Simulation summary

| formula | system | method | remark | E_t − E_v (+2/+1), ZnO [eV] | E_t − E_v (+1/0), ZnO [eV] |
|---|---|---|---|---|---|
| oxygen vacancy near the interface between amorphous Al2O3 and ZnO(11-20) | 2.4 Å inside the ZnO layer from interface no. 2, 4-fold Zn coordination | r2SCAN | one site in one model; a metastable level in HSE06; not converged with the cell's size; the same calculation in HSE06 missed its lab check | 1.19 | 0.80 |